Simulation summary

interstitial In near the interface of amorphous SiO₂ on amorphous InGaZnO₄ (model 2), 0.6 Å inside a-SiO₂ from interface 1, O coordination number 6 (q = +3) and 6 (q = +1) by r2SCAN meta-GGA (remark: one site in one model; a metastable level in HSE06; the same calculation in HSE06 missed its lab check) → (+2/+1) charge transition level above the a-InGaZnO₄ VBM 0.94 eV
near-interfacial N_i defect in an a-Al₂O₃/a-InGaZnO₄ stack, 1.1 Å into the amorphous InGaZnO4 from interface 1, bonded to 1 Ga + 2 O at charge +3, bonded to 1 Al + 1 Ga + 1 O + 1 Zn at charge -1 by TASK (remark: one site in one model; the glass itself may hold the carrier; not converged with the cell's size; the same calculation in HSE06 missed its lab check) → (+3/+1) charge transition level above the a-InGaZnO₄ VBM 0.85 eV